Calculated properties

Ag3RhF6 (space group C2/m)
functional: HSE
calculated least direct gap: 2.68 eV
calculated band gap with spin-orbit coupling: 2.65 eV

Fe3VSb2(PO4)6 (space group P1)
functional: HSE
calculated least direct gap: 2.50 eV
calculated band gap with spin-orbit coupling: 2.46 eV

SrYF5 (space group C2/c)
functional: GW (G0W0@r2SCAN)
calculated least direct gap: 11.57 eV
quasiparticle weight at valence top: 0.81
quasiparticle weight at conduction bottom: 0.88
calculated band gap with spin-orbit coupling: 11.56 eV
calculated least direct gap with spin-orbit coupling: 11.56 eV

NH4NaLi2(SO4)2 (space group C2)
functional: HSE
calculated least direct gap: 7.24 eV
calculated band gap with spin-orbit coupling: 7.16 eV